Q: What does HISS give for interstitial O in monoclinic ZrO2 (space group P21/c) (net spin 1 μB at charge -1 and 0 μB at charge -2) (remark: one charge is never the lowest (negative U); the host also self-traps holes; from an extrapolated curve; such barriers missed their lab check, and real ones can be far lower)?
A: The classical barrier to hole trapping by the defect in charge state -2, from configuration-coordinate curves is 0.14 eV.

Q: What does DD-r2SCAN give for a substitutional Ag impurity at the Ti site (Ag_Ti) in tetragonal TiSrO₃ (space group I4/mcm, #140) (net spin 1 μB at charge -2 and 0 μB at charge -3) (remark: depends on the cell's size; may include a distortion of the host itself; such barriers missed their lab check, and real ones can be far lower)?
A: The classical electron capture barrier at charge -2 from the configuration coordinate diagram is 0.03 eV, the Marcus barrier for electron capture in charge state -2 is 0.02 eV and the Marcus activation energy for hole capture by the defect in charge state -3 is 0.48 eV.

Q: What does HSE06 hybrid DFT give for a substitutional N impurity at the O site (N_O) in rhombohedral AlLaO₃ (net spin 0 μB at charge +3 and 1 μB at charge +2, in a metastable form at charge +2) (remark: it has rearranged away from the named sites; one charge is never the lowest (negative U); such barriers missed their lab check, and real ones can be far lower)?
A: The classical barrier to hole trapping by the defect in charge state +2, from configuration-coordinate curves is 2.07 eV.

Task: estimate the HISS result for Si on Y's site in cubic Y2O3 (space group Ia-3) (on the Y site with 6 O neighbours at a mean 2.28 Å, net spin 1 μB at charge +2 and 0 μB at charge +1) (remark: the host also self-traps holes; such barriers missed their lab check, and real ones can be far lower).
Answer: classical barrier to hole trapping by the defect in charge state +1, from configuration-coordinate curves 0.00 eV and Marcus activation energy for hole capture by the defect in charge state +1 0.01 eV

Q: What does HISS give for Ge on Si's site next to interstitial Na in alpha-quartz SiO2 (space group P3221) (net spin 1 μB at charge 0 and 0 μB at charge -1, in a metastable form at charge -1) (remark: one charge is never the lowest (negative U); such barriers missed their lab check, and real ones can be far lower)?
A: The classical electron capture barrier at charge 0 from the configuration coordinate diagram is 0.08 eV, the Marcus barrier for electron capture in charge state 0 is 0.07 eV and the Marcus activation energy for hole capture by the defect in charge state -1 is 2.31 eV.

Q: What does r2SCAN meta-GGA give for a substitutional O impurity at the As site (O_As) in AlAs (net spin 1 μB at charge 0 and 0 μB at charge -1) (remark: one vibration describes it poorly; such barriers missed their lab check, and real ones can be far lower)?
A: The classical electron capture barrier at charge 0 from the configuration coordinate diagram is 0.02 eV, the Marcus barrier for electron capture in charge state 0 is 0.01 eV and the Marcus activation energy for hole capture by the defect in charge state -1 is 0.09 eV.

Q: What does DD-r2SCAN give for Sc on Si's site next to a vacancy of Si in 4H-SiC (space group P63mc) (on the quasi-cubic site of Si and the quasi-cubic site of Si, net spin 1 μB at charge 0 and 2 μB at charge -1) (remark: the same atoms are lower as another defect; the spin is unsure; may be a broken-symmetry spin state; from an extrapolated curve; such barriers missed their lab check, and real ones can be far lower)?
A: The classical barrier to hole trapping by the defect in charge state -1, from configuration-coordinate curves is 0.40 eV.

Q: What does HISS give for Mn on Ti's site in rutile TiO2 (space group P42/mnm) (net spin 4 μB at charge -1 and 5 μB at charge -2) (remark: depends on the cell's size; such barriers missed their lab check, and real ones can be far lower)?
A: The classical electron capture barrier at charge -1 from the configuration coordinate diagram is 0.00 eV and the Marcus barrier for electron capture in charge state -1 is 0.00 eV.

Task: estimate the r2SCAN meta-GGA result for N on O's site next to interstitial H in β-Ga2O3 (space group C2/m) (on the O site with 3 Ga neighbours at a mean 1.91 Å, net spin 1 μB at charge +3 and 0 μB at charge +2, in a metastable form at charge +2) (remark: the pair isn't bound at some charges; such barriers missed their lab check, and real ones can be far lower).
Answer: classical electron capture barrier at charge +3 from the configuration coordinate diagram 0.10 eV

Task: estimate the HISS result for a substitutional La impurity at the Hf site paired with a substitutional Zr impurity at the Hf site (La_Hf–Zr_Hf) in monoclinic HfO₂ (space group P2₁/c, #14) (net spin 2 μB at charge +1 and 1 μB at charge 0) (remark: the host also self-traps holes; from an extrapolated curve; such barriers missed their lab check, and real ones can be far lower).
Answer: classical barrier to hole trapping by the defect in charge state 0, from configuration-coordinate curves 0.07 eV and Marcus activation energy for hole capture by the defect in charge state 0 0.08 eV

Task: estimate the HSE06 hybrid DFT result for a Ga-on-Zn antisite paired with a missing In atom (Ga_Zn–v_In) in monoclinic ZnGaInO₄ (space group P2/m, #10) (with its cations ordered, on the In site with 6 O neighbours at a mean 2.19 Å, net spin 1 μB at charge +1 and 2 μB at charge 0, in a metastable form at charge +1) (remark: may be a broken-symmetry spin state; one charge is never the lowest (negative U); the same atoms are lower as another defect; the carrier's state changes on the way, so the curve is extrapolated; the carrier changes its orbital on the way; from an extrapolated curve; such barriers missed their lab check, and real ones can be far lower).
Answer: classical electron capture barrier at charge +1 from the configuration coordinate diagram 0.28 eV and Marcus barrier for electron capture in charge state +1 0.38 eV

Q: What does HISS give for a substitutional Mo impurity at the Zn site (Mo_Zn) in ZnO (net spin 1 μB at charge +3 and 2 μB at charge +2) (remark: such barriers missed their lab check, and real ones can be far lower)?
A: The classical electron capture barrier at charge +3 from the configuration coordinate diagram is 0.20 eV, the Marcus barrier for electron capture in charge state +3 is 0.22 eV, the classical barrier to hole trapping by the defect in charge state +2, from configuration-coordinate curves is 0.01 eV and the Marcus activation energy for hole capture by the defect in charge state +2 is 0.01 eV.

Q: What does DD-r2SCAN give for interstitial H (Hᵢ) in theta-Al₂O₃ (space group C2/m, #12) (net spin 1 μB at charge 0 and 0 μB at charge -1) (remark: one charge is never the lowest (negative U); such barriers missed their lab check, and real ones can be far lower)?
A: The classical electron capture barrier at charge 0 from the configuration coordinate diagram is 0.12 eV, the Marcus barrier for electron capture in charge state 0 is 0.23 eV, the classical barrier to hole trapping by the defect in charge state -1, from configuration-coordinate curves is 0.83 eV and the Marcus activation energy for hole capture by the defect in charge state -1 is 0.30 eV.

Q: What does HISS give for F on O's site in hexagonal La2O3 (space group P-3m1) (on the O site with 6 La neighbours at a mean 2.73 Å, net spin 0 μB at charge +1 and 1 μB at charge 0) (remark: from an extrapolated curve; such barriers missed their lab check, and real ones can be far lower)?
A: The classical electron capture barrier at charge +1 from the configuration coordinate diagram is 0.13 eV and the Marcus barrier for electron capture in charge state +1 is 0.15 eV.

Task: estimate the HSE06 hybrid DFT result for a substitutional W impurity at the Hf site paired with interstitial H (W_Hf–Hᵢ) in ordered Hf₀.₅Zr₀.₅O₂ (space group Pc, #7) (net spin 2 μB at charge +1 and 1 μB at charge 0, in a metastable form at charge 0) (remark: such barriers missed their lab check, and real ones can be far lower).
Answer: classical electron capture barrier at charge +1 from the configuration coordinate diagram 0.00 eV and Marcus barrier for electron capture in charge state +1 0.02 eV

Q: What does HISS give for Cu on Ga's site in CuAu-I ordered InGaAs2 (space group P-4m2) (net spin 1 μB at charge -1 and 0 μB at charge -2) (remark: such barriers missed their lab check, and real ones can be far lower)?
A: The classical electron capture barrier at charge -1 from the configuration coordinate diagram is 0.23 eV, the Marcus barrier for electron capture in charge state -1 is 0.24 eV and the Marcus activation energy for hole capture by the defect in charge state -2 is 0.43 eV.

Q: What does HSE06 hybrid DFT give for a substitutional Be impurity at the Ga site paired with a substitutional Sc impurity at the Ga site (Be_Ga–Sc_Ga) in GaN (net spin 1 μB at charge 0 and 0 μB at charge -1) (remark: such barriers missed their lab check, and real ones can be far lower)?
A: The classical electron capture barrier at charge 0 from the configuration coordinate diagram is 1.34 eV.

Task: estimate the HISS result for Sn on Mg's site in MgO (space group Fm-3m) (net spin 0 μB at charge +2 and 1 μB at charge +1) (remark: one charge is never the lowest (negative U); from an extrapolated curve; such barriers missed their lab check, and real ones can be far lower).
Answer: classical electron capture barrier at charge +2 from the configuration coordinate diagram 0.07 eV

Q: What does DD-r2SCAN give for Ir on Si's site in diamond cubic Si (space group Fd-3m) (net spin 1 μB at charge 0 and 0 μB at charge -1) (remark: from an extrapolated curve; such barriers missed their lab check, and real ones can be far lower)?
A: The classical electron capture barrier at charge 0 from the configuration coordinate diagram is 0.00 eV.

Q: What does DD-r2SCAN give for interstitial H (Hᵢ) in quartz-type GeO₂ (net spin 0 μB at charge +1 and 1 μB at charge 0) (remark: one charge is never the lowest (negative U); from an extrapolated curve; such barriers missed their lab check, and real ones can be far lower)?
A: The classical electron capture barrier at charge +1 from the configuration coordinate diagram is 0.12 eV, the Marcus barrier for electron capture in charge state +1 is 0.13 eV and the Marcus activation energy for hole capture by the defect in charge state 0 is 1.70 eV.

Q: What does r2SCAN meta-GGA give for a vacancy of O in rutile SnO2 (space group P42/mnm) (net spin 1 μB at charge +1 and 0 μB at charge 0) (remark: such barriers missed their lab check, and real ones can be far lower)?
A: The classical electron capture barrier at charge +1 from the configuration coordinate diagram is 0.07 eV and the classical barrier to hole trapping by the defect in charge state 0, from configuration-coordinate curves is 0.12 eV.

Task: estimate the HISS result for a substitutional Co impurity at the In site (Co_In) in bixbyite In₂O₃ (on the In site with 6 O neighbours at a mean 2.18 Å, net spin 4 μB at charge 0 and 3 μB at charge -1) (remark: the carrier changes its orbital on the way; a real capture probably passes through an excited state; the host also self-traps holes; from an extrapolated curve; such barriers missed their lab check, and real ones can be far lower).
Answer: classical barrier to hole trapping by the defect in charge state -1, from configuration-coordinate curves 0.32 eV

Task: estimate the HSE06 hybrid DFT result for a substitutional C impurity at the Si site paired with a missing N atom (C_Si–v_N) in beta-Si₃N₄ (space group P6₃/m, #176) (on the N site with 3 Si neighbours at a mean 1.74 Å, net spin 1 μB at charge -2 and 0 μB at charge -3, in a metastable form at charge -3) (remark: the same atoms are lower as another defect; such barriers missed their lab check, and real ones can be far lower).
Answer: classical electron capture barrier at charge -2 from the configuration coordinate diagram 0.11 eV and Marcus barrier for electron capture in charge state -2 0.12 eV

Q: What does HSE06 hybrid DFT give for a vacancy of Si in ZrSiO4 (space group I41/amd) (net spin 1 μB at charge -3 and 0 μB at charge -4) (remark: one charge is never the lowest (negative U); the carrier changes its orbital on the way; from an extrapolated curve; such barriers missed their lab check, and real ones can be far lower)?
A: The classical barrier to hole trapping by the defect in charge state -4, from configuration-coordinate curves is 0.28 eV.